First-principles data

HSE06 on r²SCAN geometries predicts that an In atom (bonded to 4 O at 2.04 to 2.12 Å) in amorphous InGaZnO4 of low density (5.24 g/cm³) (defect-free, quenched sample 1) (remark: such values missed their lab check, which had only other elements; a learned potential made the glass) has a ¹¹⁵In nuclear quadrupole coupling constant (C_Q) of -239 MHz.